1. Ta4AlSi [I422]: MACE-MPA-0 (machine-learned potential) (remark: without LO-TO splitting) highest zone-center phonon 420 cm-1